Calculated properties

Crystal  System  Method  min. Ru-Al bond distance [angstrom]  Longest Ru–Al bond length [angstrom]  Minimum Ru–Ru bond length [angstrom]  Longest Ru-Ru bond distance [angstrom]  Ruthenium–chlorine bond distance to the adsorbate [angstrom]
clean (110) surface of RuAl  surface Ru atom (bonded to 6 Al and 4 Ru, and to Cl of the adsorbate; 0.1 Å above the adsorbate-free surface's top heavy atom; one of 2 alike) beside adsorbed atomic Cl, adsorbed at an areal density of 1.00/nm²  r²SCAN+rVV10  2.54  2.68  2.96  3.03  2.48